Simulation summary

| Formula | Space group | Case | Functional | Remark | Result |
|---|---|---|---|---|---|
| Ti3C2N | P-3m1, #164 | using the Zr3C2N cell parameters | r2SCAN-L | - | DOS within ~0.2 eV of E_F 0.321 states/eV per atom |
| YCo2BGe | I4mm, #107 | - | DFT (LDA) | - | heat of formation -0.65 eV/atom |
| In4Al2AsSb5 | P3m1, #156 | - | PET-OMat-S (machine-learned potential) | - | c44 18.86 GPa; ν (Hill average) 0.289; Vickers hardness (empirical model) 3.200 GPa; polycrystalline P-wave velocity 3.780 km s⁻¹; transverse wave speed c_T in a polycrystalline solid 2.061 km s⁻¹; elastic-constant Debye temperature T_D 212.9 K |
| HfNb3CN3 | P3m1, #156 | - | DFT (r2SCAN) | - | density 9.633 g/cm³; avg. NN distance r_NN 2.211 angstrom; lattice parameter a 3.045 angstrom; cell parameter along the c axis 10.97 angstrom; average nearest-neighbor distance at the 6-coordinate Nb site 2.228 angstrom |
| Ru2GeSn | P4/mmm | - | DFT (PBEsol) | - | in-plane ρλ product 15.16 10⁻¹⁶ Ω m²; ρλ along the c-axis 18.22 10⁻¹⁶ Ω m² |
| Ga3BAsSb2P | Pm, #6 | - | hybrid DFT (HSE06) | - | mean atomic volume 22.2 Å³/atom |
| Ta5Cr | P4/mmm, #123 | - | hybrid DFT (HSE06) | - | DOS within ~0.2 eV of E_F 0.961 states/eV per atom |
| ZrAuIn | F-43m, #216 | - | MACE-MPA-0 (machine-learned potential) | without LO-TO splitting | highest phonon wavenumber at q = 0 (without LO–TO splitting) 137 cm-1 |
| BaSrB2O5 | P1, #1 | - | SG4 | - | electron effective mass 0.51 m_0 |
| BaCa8AsP5 | P1, #1 | - | hybrid DFT (HSE06) | doubtful: it includes the strain energy of another functional's geometry | enthalpy of mixing ΔH_mix from the R-3 end members BaCa8As6 and BaCa8P6 1.119 meV per atom |
| Zn2HfO4 | C2/m | - | SCAN+rVV10 | - | electron effective mass 0.35 m_0 |
| HfNbGaC | P-3m1, #164 | - | hybrid DFT (HSE06) | - | computed electronic band gap 0.00 eV |